First-principles data

YZr₄Ru₅ (No. 123) was studied in r2SCAN meta-GGA, where its ΔHf equals -0.7 eV per atom.